Task: estimate the r2SCAN ΔSCF on r2SCAN+rVV10 geometries result for a surface Ni atom (bonded to 5 Si, and to Al of the adsorbate; 0.1 Å below the adsorbate-free surface's top heavy atom) beside intact adsorbed AlMe2Cl on bare (010) surface of NiSi (space group Pnma, b < a and b < c) (adsorbate coverage of 0.89 per nm²) (remark: its lab check passed, but had no case like this; the thin slab distorts; the surface is metastable, as it has a lower form; at best metastable, as a reacted form is lower).
Answer: Ni 2p3/2 BE shift from the substrate signal -0.36 eV, Ni 2p3/2 CLS in the initial-state approximation, relative to the substrate peak -0.41 eV and relaxation contribution to the Ni 2p3/2 chemical shift with respect to the substrate peak 0.05 eV